| formula | symmetry | system | method | remark | formation energy [eV] |
|---|---|---|---|---|---|
| monoclinic O8Ti3Zr | Cm | neutral O interstitial (O(i)), 48-atom supercell, elemental reference states | r²SCAN | doubtful: it includes the strain energy of another functional's geometry | 0.97 |